{"compound": "Pb2HgSnS4", "space_group": "Pmm2", "method": "MS0", "density of states within about 0.4 eV of the Fermi level [states/eV per atom]": 0.140}
{"compound": "Ba2SrSnSe3S", "space_group": "Pm", "method": "GGA-PBEsol", "shear modulus (Hill average) [GPa]": 23.86, "Young's modulus (Hill average) [GPa]": 60.51, "Poisson's ratio (Hill average)": 0.268, "longitudinal speed of sound in a polycrystal [km/s]": 3.865, "transverse speed of sound in a polycrystal [km/s]": 2.175}
{"compound": "palladium tin telluride (PdSnTe2)", "space_group": "R-3m", "method": "HSE", "calculated band gap [eV]": 0.00}
{"compound": "Mg2SnPbPAs3", "space_group": "P1", "method": "HSE", "calculated smallest direct gap [eV]": 0.949}
{"compound": "EuTi2Ir2 intermetallic", "space_group": "I4/mmm", "method": "PET-OMat-S (machine-learned potential)", "elastic constant C44 [GPa]": 36.97, "Poisson's ratio (Hill average)": 0.353, "longitudinal speed of sound in a polycrystal [km/s]": 4.129, "transverse speed of sound in a polycrystal [km/s]": 1.966, "elastic Debye temperature [K]": 242.8}
{"compound": "zirconium gallium phosphide (Zr2GaP)", "space_group": "Cmcm", "method": "BEEF-vdW", "formation energy [eV/atom]": -0.99}
{"compound": "CaAlSiN3", "space_group": "P21", "method": "HSEsol", "remark": "without LO-TO splitting", "highest zone-center phonon frequency [cm-1]": 932}
{"compound": "Zn8SeTe7", "space_group": "P-42m", "method": "GGA-PBEsol", "mean electron effective mass [m_e]": 0.09}
{"compound": "Hf2IrAg intermetallic", "space_group": "P4/mmm", "method": "rMS-RPBEl", "volume [Å³/atom]": 18.1}
{"compound": "LiFeCl6", "space_group": "P-1", "method": "GGA-PBEsol", "bulk modulus [GPa]": 23}
{"compound": "RuNi8", "space_group": "I4/mmm", "method": "r²SCAN", "formation energy [eV/atom]": 0.03}
{"compound": "CsK2AsO4", "space_group": "I-42m", "system": "at 2.5 GPa", "method": "r²SCAN", "remark": "without LO-TO splitting", "highest zone-center phonon frequency [cm-1]": 805}
{"compound": "Hf4PtPd", "space_group": "P4/mmm", "method": "r²SCAN", "volume [Å³/atom]": 19.3}
{"compound": "B4P2AsSb", "space_group": "Amm2", "system": "at 5 GPa", "method": "SCAN+rVV10", "volume [Å³/atom]": 13.1}
{"compound": "NbVAl intermetallic", "space_group": "Imma", "method": "N12", "density of states within about 0.4 eV of the Fermi level [states/eV per atom]": 0.903}
{"compound": "trigonal AgC2N3", "space_group": "P3121", "system": "uniaxially strained by +2% along [1-100]", "method": "r²SCAN", "calculated smallest direct gap [eV]": 3.721}